Computed values

- bixbyite In2O3 (Ia-3), N on O's site next to interstitial H, net spin 1 μB at charge +1 and 0 μB at charge 0, in a metastable form at charge 0: hybrid DFT (HSE06) (remark: one charge is never the lowest (negative U); such energies were too low in their lab check) vertical optical transition energy for electron ionization at q = 0 2.02 eV
- monoclinic HfO2 (P21/c), C on O's site next to a vacancy of O, on the O site with 4 Hf neighbours at a mean 2.20 Å and the O site with 3 Hf neighbours at a mean 2.08 Å, net spin 0 μB at charge 0 and 1 μB at charge -1: DFT (r2SCAN) (remark: such energies were too low in their lab check) vertical optical transition energy for electron ionization at q = -1 1.88 eV
- rutile O2Ti (P42/mnm, tetragonal), Cu_{Ti} defect, total magnetic moment 4 μB for q = +1 and 3 μB for q = 0: hybrid DFT (HSE06) (remark: the same atoms are lower as another defect; depends on the cell's size; the host also self-traps holes; such energies were too low in their lab check) vertical optical transition energy for hole ionization at q = +1 1.58 eV
- monoclinic ZrO2 (P21/c), interstitial N, net spin 0 μB at charge +1 and 1 μB at charge 0, in a metastable form at charge +1: DD-r2SCAN (remark: a lower electronic state was found; one charge is never the lowest (negative U); such values missed their lab check) vertical optical transition energy for electron ionization at q = 0 5.43 eV
- HfO4Zr (Pc, monoclinic), N_{i} defect, net magnetization 0 μB (q = +5), 1 μB (q = +4), metastable geometry for q = +4: DD-r2SCAN (remark: one charge is never the lowest (negative U); an unsure charge correction; a lower structure may be missing; the host also self-traps holes; such values missed their lab check) vertical optical transition energy for hole ionization at q = +5 5.51 eV
- OZn, V_{O}–S_{O} pair, net magnetization 0 μB (q = +2), 1 μB (q = +1), metastable geometry for q = +1: DD-r2SCAN (remark: one charge is never the lowest (negative U); such values missed their lab check) vertical optical transition energy for electron ionization at q = +1 2.22 eV, photon energy of vertical emission on hole capture at charge +1, if radiative 1.13 eV
- GaInO4Zn (P2/m, monoclinic), V_{Ga}–Al_{Ga} pair, no cation disorder, net spin moment 1 μB in charge state -2 and 0 μB in charge state -3, charge state -3 being a metastable configuration: DFT (r2SCAN) (remark: such energies were too low in their lab check) vertical optical transition energy for electron ionization at q = -3 1.17 eV, photon energy of vertical emission on hole capture at charge -3, if radiative 0.62 eV
- sinoite (N2OSi2), P_{Si} defect, net magnetization 1 μB (q = -2), 0 μB (q = -3), metastable geometry for q = -2: hybrid DFT (HSE06) (remark: it has rearranged away from the named sites; one charge is never the lowest (negative U); such energies were too low in their lab check) vertical optical transition energy for electron ionization at q = -3 2.14 eV, photon energy of vertical emission on hole capture at charge -3, if radiative 4.45 eV
- cubic O3Y2 (Ia-3, cubic), Bi_{Y} defect, 6-fold O-coordinated Y site, mean distance 2.28 Å, total magnetic moment 0 μB for q = 0 and 1 μB for q = -1: DFT (r2SCAN) (remark: one charge is never the lowest (negative U); such energies were too low in their lab check) vertical optical transition energy for electron ionization at q = -1 1.92 eV
- cubic O3Sc2, F_{O} defect, total magnetic moment 0 μB for q = +1 and 1 μB for q = 0: DD-r2SCAN (remark: such values missed their lab check) vertical optical transition energy for electron ionization at q = 0 2.27 eV, photon energy of vertical emission on hole capture at charge 0, if radiative 4.44 eV
- tetragonal O3SrTi (I4/mcm, tetragonal), Pt_{Ti} defect, total magnetic moment 0 μB for q = 0 and 1 μB for q = -1: HISS (remark: depends on the cell's size; may include a distortion of the host itself; such values missed their lab check) vertical optical transition energy for electron ionization at q = -1 1.89 eV, photon energy of vertical emission on hole capture at charge -1, if radiative 2.17 eV
- wurtzite AlN (P63mc), Ti on Al's site next to interstitial H, net spin 1 μB at charge +1 and 0 μB at charge 0, in a metastable form at charge 0: DFT (r2SCAN) (remark: one charge is never the lowest (negative U); a lower electronic state was found; such energies were too low in their lab check) vertical optical transition energy for electron ionization at q = 0 1.61 eV, photon energy of vertical emission on hole capture at charge 0, if radiative 3.30 eV